First-principles data

MgZnSe2 [P-4m2]
functional: PET-MAD-S 1.6 (machine-learned potential)
formation energy referenced to the F-43m phases of ZnSe and MgSe: 16.47 meV atom⁻¹